First-principles data

| Crystal | Symmetry | Method | Enthalpy of mixing ΔH_mix from the P1 end members K2Sb2SSe3 and K2Sb2STe3 [meV atom⁻¹] |
|---|---|---|---|
| triclinic K2Sb2STeSe2 | P1, triclinic | HSE06 | 1.961 |